Simulation summary

At the r²SCAN+rVV10 level, Si-substituted wurtzite ZnO (cation-site fraction 2.08%) with compensating cation vacancies (cation-site fraction 2.08%) (σ = 0, single SQS configuration, Zn<sub>46</sub>SiO<sub>48</sub>) shows an effective coordination number of Zn of 3.9, a mean Zn bond length of 1.964 angstrom, an effective coordination number of Si of 4.0, a mean Si bond length of 1.653 angstrom, an effective coordination number of O of 3.8 and a mean O bond length of 1.943 angstrom.
According to r²SCAN+rVV10, ZnO, layered hexagonal, buckling suppressed by constraint, Be dopant on 50% of cation sites (σ = 0, single SQS configuration, Zn<sub>24</sub>Be<sub>24</sub>O<sub>48</sub>) has an effective coordination number of Zn of 3.7, a mean Zn bond length of 1.941 angstrom, an effective coordination number of Be of 3.2, a mean Be bond length of 1.622 angstrom, an effective coordination number of O of 2.6 and a mean O bond length of 1.688 angstrom.
At the r²SCAN+rVV10 level, wurtzite ZnO ((0001) film at +3% biaxial strain) shows an effective coordination number of Zn of 4.0, a mean Zn bond length of 1.988 angstrom, an effective coordination number of O of 4.0 and a mean O bond length of 1.988 angstrom.
At the r²SCAN+rVV10 level, Cd-doped rocksalt ZnO with 8.33% of the cation sites substituted (σ = 0, single SQS configuration, Zn<sub>44</sub>Cd<sub>4</sub>O<sub>48</sub>) shows an effective coordination number of Zn of 5.9, a mean Zn bond length of 2.133 angstrom, an effective coordination number of Cd of 6.0, a mean Cd bond length of 2.267 angstrom, an effective coordination number of O of 5.9 and a mean O bond length of 2.141 angstrom.